According to DFT-r2SCAN, As on N's site next to S on N's site in wurtzite GaN (space group P63mc) has a ΔE relative to the closest pair (lowest found, q = +1, d = 4.5 Å) of -0.07 eV.